| Formula | Space group | Functional | Result | expt. |
|---|---|---|---|---|
| Sc2TiN2 | Immm | DFT-r2SCAN | density 4.25 g/cm³; energy above competing phases 121 meV/atom; cohesive energy 6.10 eV/atom; states at Fermi level 0.59 per eV per atom | - |
| rutile-type FeF2 | - | DFT-r2SCAN | energy of formation -2.37 eV/atom | formation enthalpy -711.3 kJ/mol (298 K) |
| KLiP2O6 | C2/c, #15 | DFT-HSE06 | calculated least direct gap 7.31 eV | - |
| spinel MgRh2O4 | - | r2SCAN+U | density 6.26 g/cm³; energy above competing phases -8 meV/atom | - |